## ZnSe (F-43m) with Ga on 3.12% of the Zn sites (6.9×10²⁰ cm⁻³), periodic array of neutral dopants, at the undoped r2SCAN lattice, site symmetry -43m
DFT-r2SCAN results
remark: not checked against measurements
interatomic distance from Ga averaged over its first nearest neighbors (1NN): 2.562 Å
displacement of the Ga atom from its ideal lattice site: 0.00 Å
net magnetic moment per dopant: 0.92 μ_B
mean nearest-neighbour distance at the substitution site in the pristine host: 2.454 Å

## heavily doped InAs (F-43m) with 3.12% substitution of In by Ga ([Ga] = 5.6×10²⁰ cm⁻³), ordered array of neutral impurities with -43m local symmetry, at the pure host's r2SCAN+rVV10 lattice parameters
DFT-r2SCAN results
remark: not checked against measurements
interatomic distance from Ga averaged over its first nearest neighbors (1NN): 2.492 Å
displacement of the Ga atom from its ideal lattice site: 0.00 Å
mean nearest-neighbour distance at the substitution site in the pristine host: 2.634 Å